First-principles data

Q: What does HISS give for a Ga atom occupying a Pt lattice site (GaPt) (next to 8 Al, 1 Cu, 4 Ni and 1 Pt) in Pt2Ni3CuAl6 [No. 8] (1 in every 6 substituted)?
A: The electronic DOS in a window of about ±0.4 eV centered on the Fermi energy is 0.181 states/eV per atom.

Task: estimate the PET-OMat-S (machine-learned potential) result for the (101) PdAuIn4 surface [No. 123] (14.9 Å thin film).
Answer: E_surf 0.53 J/m²

Task: estimate the r²SCAN-L result for La2RuPd [No. 225].
Answer: calculated bandgap energy 0.00 eV

Q: What does PET-OMAD-S (machine-learned potential) give for the (010) BaRh2In5 surface [No. 71] (15.6 Å thin film)?
A: The E_surf is 0.89 J/m².

Q: What does r²SCAN-L give for LaY3Zn3Ga [No. 160] (remark: doubtful: it includes the strain energy of another functional's geometry)?
A: The excess enthalpy over a mechanical mixture of R-3m La4Zn3Ga and R-3m Y4Zn3Ga is 20.96 meV/atom.

Task: estimate the r²SCAN result for the (11-20) Ti2VC surface [No. 194] (7.3 Å thin film).
Answer: work function φ 3.30 eV

Q: What does HSE06 give for In substituting for Ga (site 2 of 2) in beta-Ga2Se3 [Cc] (1 in 12) (remark: doubtful: it includes the strain energy of another functional's geometry)?
A: The energy of substitution is 0.19 eV.

Q: What does rVV10 give for neutral antisite S on the Se sublattice (SSe) (site 1 of 3) in ordered InSe0.75S0.25 [No. 44] (vs. pure elements, 32 atoms/cell)?
A: The formation energy is -0.27 eV.

Q: What does GW (G0W0 from r²SCAN) give for ordered W0.5Mo0.5STe [No. 6]?
A: The calculated direct gap E_g,dir is 1.403 eV.

Task: estimate the r²SCAN result for a (100)-oriented slab of Pd7In (approximately 8 Å thick, with Al on the outermost In sites).
Answer: electronic DOS in a window of about ±0.2 eV centered on the Fermi energy 1.183 states/eV per atom

Q: What does r²SCAN+rVV10 give for an atomically thin sheet of ordered MoSe0.5Te1.5 [No. 8] (3-layer stack)?
A: The average nearest-neighbour interatomic distance is 2.627 Å, the vertical distance between the top and bottom atoms is 17.71 Å and the mean spacing of neighbouring layers is 7.019 Å.

Task: estimate the HSE06 result for an As atom occupying a Sb lattice site (AsSb) in CsNaSb [No. 139] (1 in every 10 substituted).
Answer: energy of substitution 0.18 eV

Q: What does PET-OMAD-S (machine-learned potential) give for the (110) Ti5Se4 surface [No. 87] (20.3 Å thin film)?
A: The E_surf is 0.65 J/m².

Task: estimate the r²SCAN result for Y8As3Te4S [No. 166].
Answer: electronic DOS in a window of about ±0.4 eV centered on the Fermi energy 0.365 states/eV per atom

Task: estimate the r²SCAN+rVV10 result for a neutral Fe-on-Co antisite in FeCo2S4 [I41/amd] (28-atom cell).
Answer: electronic DOS in a window of about ±0.4 eV centered on the Fermi energy 0.755 states/eV per atom

Q: What does r²SCAN give for I substituting for Se in Se [Pm-3m] (1 in 32) (remark: doubtful)?
A: The energy of substitution is 0.49 eV.